DFT results

formula  case  theory  remark  result
orthorhombic CaTiO3(001)/tetragonal InGaSb2(100) [zincblende (110)] stack  -  r2SCAN+rVV10 with HSE06 band edges  -  valence-band edge of the film above that of the substrate -3.72 eV; conduction-band edge of the film above that of the substrate 0.10 eV
cubic FeNi3(110)/SiC(110) (F-43m) interface  -  r2SCAN+rVV10  -  shortest interatomic distance across the interface 1.95 Å; interface dipole -1.01 eV
ZrNi2Si2/AlGaN2(000-1) stack  -  r2SCAN with HSE06 band edges  this method failed its lab check  electron Schottky barrier 0.94 eV; hole Schottky barrier 3.24 eV
largely disordered CaCr on amorphous Al2O3  -  r2SCAN meta-GGA  a learned potential made the glass; this method failed its lab check  effective work function 3.192 eV
Ni(001)–V-terminated SrVO3(001) interface  -  r2SCAN+rVV10  this method failed its lab check  ideal work of separation 2.19 J m-2; work of adhesion (capped at twice the metal surface energy) 2.19 J m-2; equilibrium contact angle 104 °
CuZn(110)–LaPO4(001) interface  -  r2SCAN+rVV10  -  interfacial spacing d 2.03 Å
MgTe0.4375S0.5625/MgTe0.1875Se0.8125 interface grown on InP(001)  -  HSE06 with spin–orbit coupling  -  conduction-band edge of the second layer above that of the first layer -0.212 eV; valence-band edge of the first layer above that of the second layer 0.325 eV; calculated bandgap of the first layer 2.755 eV; calculated bandgap of the second layer 2.869 eV
crystalline IrTc gate on a-Al2O3, with 4.5 interfacial O atoms per nm²  -  r2SCAN meta-GGA  a learned potential made the glass  work function of the metal surface exposed by separating the interface 5.782 eV; ideal work of separation with unrelaxed surfaces 1.681 J m-2
orthorhombic Sb2Se3(101)/monoclinic Ga2Se3(010) interface  -  r2SCAN+rVV10  -  ideal work of separation 0.29 J m-2; shortest interatomic distance across the interface 2.56 Å; interface dipole -0.56 eV
a-P2Si2O9/GaN interface  -  dielectric-dependent PBE0  a learned potential made the glass  calculated gate dielectric bandgap 9.200 eV
hydrogen interstitial at the interface between In0.5Al0.5As and the In0.5Ga0.5As(001) substrate  2D concentration of 1.44×10¹⁴ atoms per cm²  HSE06 hybrid DFT  -  E(interstitial in In0.5Ga0.5As bulk) − E(main interface site) -0.02 eV; energy at an interstitial site in the interface with respect to the main interfacial site 0.00 eV; E(interstitial in In0.5Al0.5As bulk) − E(main interface site) 0.24 eV
crystalline Mo3TiC4 gate on a-ZrO2, with 2 interfacial O atoms per nm²  -  r2SCAN meta-GGA  a learned potential made the glass; this method failed its lab check  effective work function 4.879 eV
tetragonal Ti5Si4(100)/orthorhombic BaZnOS(110) interface  -  r2SCAN+rVV10  this method failed a lab check: work of separation  ideal work of separation 2.76 J m-2
F-43m BP(110) on F-43m CdTe(110)  -  r2SCAN+rVV10 with HSE06 band edges  -  valence-band edge of the film above that of the substrate 0.13 eV; conduction-band edge of the film above that of the substrate 0.79 eV
tetragonal BaO2(001)/perovskite YScO3(100) interface  -  r2SCAN+rVV10  -  ideal work of separation 0.80 J m-2; shortest interatomic distance across the interface 2.32 Å; interface dipole -0.89 eV
Ce(111)–MoB(110) interface  -  r2SCAN+rVV10  -  ideal work of separation 3.46 J m-2; work of adhesion (capped at twice the metal surface energy) 2.87 J m-2; equilibrium contact angle 0 °; interfacial spacing d 2.07 Å